Simulation summary

Crystal	Symmetry	Case	Theory	Result
BiGaO3(010)	No. 26	11.8 Å film	DFT (r2SCAN)	ionization potential 5.6 eV
TiPdPb	F-43m	neutral Pb vacancy, 24-atom cell, from the pure elements	DFT (r2SCAN)	defect formation energy 4.4 eV
Ta2NbMoSe8	Imm2	-	DFT (r2SCAN)	density of states within about 0.4 eV of the Fermi level 0.570 states/eV per atom
Pb2STe	No. 2	neutral S vacancy, 32-atom cell	hybrid DFT (HSE06)	calculated widest gap near the Fermi level 0.617 eV; calculated gap between filled and empty levels 0.522 eV
ZrTiZnGa(100)	No. 119	8.3 Å film	hybrid DFT (HSE06)	density of states within about 0.2 eV of the Fermi level 0.765 states/eV per atom
rock-salt InP	Fm-3m	Ca substituting for In, 1 in 16	r2SCAN+SOC	substitution energy -1.9 eV
RhSn2	No. 140	substitutional As impurity at the Sn site, 1 in 16	DFT (PBEsol)	substitution energy 0.5 eV
BaMg2FeH8(10-10)	No. 164	11.7 Å film	DFT (r2SCAN)	electron affinity 2.1 eV